adatom-reconstructed clean Ge(111)-2×2, reaction AlCl3(g) → AlCl2* + Cl* (dissociative adsorption; AlCl2 goes to the Ge rest atom and Cl to the Ge adatom) at an adatom and the nearest rest atom (bare Ge and bare Ge), 1.66 nm² surface cell
functional: r²SCAN+rVV10
remark: this method missed its lab check on barriers; the saddle may be that of another motion
activation barrier from the adsorbed state: 0.87 eV
transition-state energy relative to the separated reactants: -0.76 eV
reverse activation energy: 0.00 eV

gas-phase ligand exchange Ta((CH3)3CN)(N(CH3)2)3 + SiH2Cl2 → TaH((CH3)3CN)(N(CH3)2)2 + SiHCl2N(CH3)2
functional: transition-state theory with Eckart tunneling on ωB97M-V//ωB97X-D3(BJ)
remark: not checked against measurements
log10 of the fraction of collisions leading to reaction at 100 °C (high-pressure limit): -9.7
log10 of the fraction of collisions leading to reaction at 200 °C (high-pressure limit): -9.0
log10 of the fraction of collisions leading to reaction at 300 °C (high-pressure limit): -8.6
log10 of the fraction of collisions leading to reaction at 400 °C (high-pressure limit): -8.3

near-interface V_Al, SiO2 on the polar faces of Al0.25Ga0.75N, interface 2: N-polar Al0.25Ga0.75N(000-1) against SiO2, site 1.4 Å into Al0.25Ga0.75N with 4 N neighbours
functional: HSE06 hybrid DFT
remark: one site in one model
integrated spin density in charge state -1: 2 μB
shortest N-N distance across the vacancy in charge state -1: 3.51 Å
largest local magnetic moment by Hirshfeld analysis, on N, charge state -1: 0.77 μB

interstitial H in non-crystalline In-Ga oxide of metal ratio In:Ga = 3:1, 180-atom model no. 8, E_F = E_CBM, chemical potential from ½H2
functional: DD-PBE0
remark: a learned potential made the glass; the activation energy is too high, to judge by measurements
sum of the lowest formation energy and the long-range migration barrier, charge +1: 0.18 eV

aqueous cleavage of the Ge-Ge bond of Ge(GeH3)3-GeH3 (a cluster model of germanium) by HF with H3O⁺, explicit solvation +3 H2O, 1 M etchant, components pre-bound, dissociative mechanism
functional: ωB97M-V/SMD//B3LYP-D4
remark: this method missed its lab check
Gibbs free energy of the reactant complex relative to the separated reactants at 25 °C: 30.0 kJ/mol
Gibbs energy of the first transition state relative to the separated reactants (Ge-Ge breaks and 2 H transfers, 25 °C): 172.7 kJ/mol
Gibbs free energy of the intermediate (bond cleaved, nothing in its place) relative to the separated reactants at 25 °C: 118.5 kJ/mol
free energy of the second transition state (Ge-F bond formation with 2 hydrogen transfers) with respect to the isolated reactants at 25 °C: 119.8 kJ/mol
G(product complex) − G(separated reactants) at 25 °C: 34.7 kJ/mol

Al transport along the Σ5 (001) twist grain boundary in fcc Ir
functional: RPBE
remark: the same calculation in r2SCAN missed its lab check
sum of migration energy along [310] and any defect formation energy: 2.16 eV
sum of migration energy along [-130] and any defect formation energy: 2.18 eV
change in diffusion activation energy from bulk to boundary (direction of lowest activation energy): -1.69 eV
activation energy of the triple product sδD_gb minus that of bulk diffusion (easiest direction): -1.90 eV

AlN (F-43m), Si on N's site at the intrinsic stacking fault on (111), charge -1
functional: PBEsol on rescaled r²SCAN geometries (VASP)
remark: not checked against measurements; uncertain by about 0.02 eV from the potential step across the fault
dopant segregation energy at the site closest to the fault plane, taken from the side of the polar fault with the lower dopant energy, negative values meaning segregation is favored: 0.514 eV
dopant segregation energy at the most favorable site near the fault, taken from the side of the polar fault with the lower dopant energy, negative values meaning segregation is favored: 0.098 eV

aqueous W-O scission with H2O2 as the etching species (no O-O cleavage, WO2(OH)-OWO2OH cluster for WO3), 3 additional explicit waters, etchant concentration 1 mol/L, via initial coordination of the entering group to the metal
functional: r²SCAN-D4/SMD//B3LYP-D4
remark: this method missed its lab check; the metal has fewer neighbors than in many solids, so may react far more easily than its film; the metal may hold too few waters; ωB97M-V's barriers on metals are below measured ones; forms with a further bridge, which can be much lower, were left out
Δ‡G at 25 °C (greatest increase from the reactants or any preceding local minimum): 48.9 kJ/mol
log10 of the reaction rate per bond in 1/s from the Eyring equation at 25 °C with 1 M etchant: 4.2

Sn(C6H4O7)(H2O)²⁻ ion in water solution, distorted seesaw, singlet, ligand bound by 1 alcohol O and 2 carboxyl O; ligand, in any protonation state: citrate
functional: B3LYP-D4/C-PCM with no outer waters
r(Sn–O), ligand alcohol: 2.078 Å
shortest Sn–ligand bond distance among the carboxyl O donors: 2.198 Å
longest Sn–O coordination bond length to a carboxyl donor atom: 2.322 Å
Sn–O(H2O) bond length: 2.710 Å

bare Co(0001) surface, band of the rock of CH2 bonded to C and S (mixed with the rock of CH3 bonded to C; one mode per cell) at the reacting site after the step EtSH → SEt* + H* (EtSH dissociates at a bond to H), cell area 0.8 nm²
functional: DFT (PBEsol)
remark: not checked against measurements; the product may have lower forms
surface-normal component of the infrared intensity per cell: 0.0 km/mol

bare W(110) surface, etch step CF4(g) → CF2 (on 1 W) + 2 F (each on 1 W) (CF4 breaking its C-F bond), 1.13 nm² surface cell
functional: r²SCAN+rVV10
ΔZPE of activation from the adsorbed state: -0.08 eV
difference in zero-point vibrational energy between the transition state and the separated reactants: -0.07 eV
ΔZPE of adsorption before reaction: 0.01 eV
zero-point vibrational energy correction to the reaction energy, separated reactants to product: -0.10 eV

Si dangling bond (backed by three O) with added O near the interface of SiO2 on Si0.75Ge0.25(110) strained to Si, depth in a-SiO2 = 4.3 Å, relative to interface 2
functional: r2SCAN meta-GGA
remark: one site in one model; shallow levels aren't counted; a lower structure may be missing
equilibrium defect charge state across the full band gap of Si0.75Ge0.25: -1 e